Al2 As3 Na6 P1 (space group No. 8)
functional: HSE06 hybrid DFT
remark: doubtful: it includes the strain energy of another functional's geometry
excess enthalpy over a mechanical mixture of Ibam Na3AlAs2 and Ibam Na3AlP2: 0.852 meV per atom